Simulation summary

With r2SCAN meta-GGA, we obtain for AlLiZn2 [Pmmn] a net magnetic moment μ of 0.00 Bohr magnetons per atom.

With r2SCAN meta-GGA, we obtain for Hf2CuSb3 [P-4m2] a net magnetic moment μ of 0.00 Bohr magnetons per atom.

Calculations on Cd5La3Pt [P-62m] with DFT (PBEsol) yield a net magnetic moment μ of 0.00 Bohr magnetons per atom.

Calculations on BiS2V [P6_3/mmc] with r2SCAN meta-GGA yield a net magnetic moment μ of 0.00 Bohr magnetons per atom.

With r2SCAN meta-GGA, we obtain for TiCrP [P-62m] a net magnetic moment μ of 0.09 Bohr magnetons per atom.

With r²SCAN+D4, we obtain for S2Ti [R-3m] a net magnetic moment μ of 0.00 Bohr magnetons per atom.

With r²SCAN+rVV10, we obtain for BiNaPb2Te4 [P1] a net magnetic moment μ of 0.00 Bohr magnetons per atom.

With r2SCAN meta-GGA, we obtain for NbSbZr2 [I-42m] a net magnetic moment μ of 0.00 Bohr magnetons per atom.